DFT results

Crystal, Symmetry, Theory, Result
monoclinic Ca2 Hf1 O6 Ru1, P21/c, r²SCAN, avg. Bader vol. (Ca) 11.5 Å^3; avg. Bader vol. (Hf) 9.8 Å^3; avg. Bader vol. (Ru) 10.6 Å^3; avg. Bader vol. (O) 12.8 Å^3
trigonal Fe1 La6 S14 Sn2, P3, r²SCAN, avg. Bader vol. (La) 20.9 Å^3; avg. Bader vol. (Fe) 11.6 Å^3; avg. Bader vol. (Sn) 16.8 Å^3; avg. Bader vol. (S) 27.9 Å^3
monoclinic Ag3 Mg2 O12 P3, C2/c, r²SCAN, avg. Bader vol. (Ag) 16.4 Å^3; avg. Bader vol. (Mg) 4.6 Å^3; avg. Bader vol. (P) 2.8 Å^3; avg. Bader vol. (O) 13.4 Å^3
Ba2NiIrIn4, Amm2, r²SCAN, avg. Bader vol. (Ba) 27.9 Å^3; avg. Bader vol. (Ni) 19.2 Å^3; avg. Bader vol. (Ir) 27.4 Å^3; avg. Bader vol. (In) 26.5 Å^3
monoclinic K3 S6 U2 Y1, C2/m, r2SCAN+rVV10, avg. Bader vol. (K) 20.8 Å^3; avg. Bader vol. (Y) 14.9 Å^3; avg. Bader vol. (U) 21.6 Å^3; avg. Bader vol. (S) 32.9 Å^3
BaO, P63/mmc, r²SCAN, avg. Bader vol. (Ba) 24.9 Å^3; avg. Bader vol. (O) 17.2 Å^3
orthorhombic At1 Cl3 Tl4, Cmmm, r2SCAN+rVV10, avg. Bader vol. (Tl) 32.7 Å^3; avg. Bader vol. (At) 50.3 Å^3; avg. Bader vol. (Cl) 33.3 Å^3
orthorhombic Ca3 Pt4 Y3, Amm2, r²SCAN, avg. Bader vol. (Ca) 15.7 Å^3; avg. Bader vol. (Y) 17.6 Å^3; avg. Bader vol. (Pt) 35.0 Å^3
Nb6WMn, I4/mmm, r²SCAN, avg. Bader vol. (Nb) 16.8 Å^3; avg. Bader vol. (W) 21.0 Å^3; avg. Bader vol. (Mn) 14.7 Å^3
tetragonal Au1 Pd3 Si4 Y2, P-4m2, r²SCAN, avg. Bader vol. (Y) 15.3 Å^3; avg. Bader vol. (Pd) 19.0 Å^3; avg. Bader vol. (Au) 21.8 Å^3; avg. Bader vol. (Si) 15.9 Å^3
RbPdNp2S4, Cmcm, r²SCAN, avg. Bader vol. (Rb) 25.8 Å^3; avg. Bader vol. (Pd) 19.6 Å^3; avg. Bader vol. (Np) 20.6 Å^3; avg. Bader vol. (S) 27.7 Å^3
V2AuAl, I4/mmm, r²SCAN, avg. Bader vol. (V) 11.9 Å^3; avg. Bader vol. (Au) 25.3 Å^3; avg. Bader vol. (Al) 10.3 Å^3
orthorhombic Ag5 Ga1 La6, Immm, r²SCAN, avg. Bader vol. (La) 25.0 Å^3; avg. Bader vol. (Ag) 30.3 Å^3; avg. Bader vol. (Ga) 30.6 Å^3
Sr3PdAs2, Pnma, r2SCAN+rVV10, avg. Bader vol. (Sr) 20.9 Å^3; avg. Bader vol. (Pd) 25.4 Å^3; avg. Bader vol. (As) 38.6 Å^3
TlCeHgTe3, Cmcm, r2SCAN+rVV10, avg. Bader vol. (Tl) 31.4 Å^3; avg. Bader vol. (Ce) 22.4 Å^3; avg. Bader vol. (Hg) 26.1 Å^3; avg. Bader vol. (Te) 41.0 Å^3
hexagonal In3 Ni1 Rh2 Sc3, P-62m, r²SCAN, avg. Bader vol. (Sc) 11.3 Å^3; avg. Bader vol. (Ni) 16.6 Å^3; avg. Bader vol. (Rh) 25.0 Å^3; avg. Bader vol. (In) 21.4 Å^3
monoclinic Li1 Pa8 S17, C2/m, r²SCAN, avg. Bader vol. (Li) 3.2 Å^3; avg. Bader vol. (Pa) 19.1 Å^3; avg. Bader vol. (S) 25.1 Å^3
MgAg2ZnAl, P3m1, r²SCAN, avg. Bader vol. (Mg) 6.4 Å^3; avg. Bader vol. (Ag) 26.0 Å^3; avg. Bader vol. (Zn) 17.9 Å^3; avg. Bader vol. (Al) 14.7 Å^3
trigonal F6 K1 Na1 U1, P-3, r2SCAN+U, avg. Bader vol. (K) 18.4 Å^3; avg. Bader vol. (Na) 8.8 Å^3; avg. Bader vol. (U) 15.0 Å^3; avg. Bader vol. (F) 14.4 Å^3
triclinic Li6 Ni2 O7, P-1, r2SCAN+U, avg. Bader vol. (Li) 2.9 Å^3; avg. Bader vol. (Ni) 6.7 Å^3; avg. Bader vol. (O) 13.5 Å^3
Pd4Pt, R-3m, r²SCAN, avg. Bader vol. (Pd) 14.8 Å^3; avg. Bader vol. (Pt) 16.1 Å^3
monoclinic F4 Mn3 O2, P21/c, r2SCAN+U, avg. Bader vol. (Mn) 8.7 Å^3; avg. Bader vol. (O) 13.7 Å^3; avg. Bader vol. (F) 12.6 Å^3
hexagonal Co3 Ga2 Nd1, P6/mmm, r²SCAN, avg. Bader vol. (Nd) 18.7 Å^3; avg. Bader vol. (Co) 14.2 Å^3; avg. Bader vol. (Ga) 15.5 Å^3
monoclinic As1 Au1 Se1, P21/c, r2SCAN+rVV10, avg. Bader vol. (Au) 23.3 Å^3; avg. Bader vol. (As) 22.2 Å^3; avg. Bader vol. (Se) 26.0 Å^3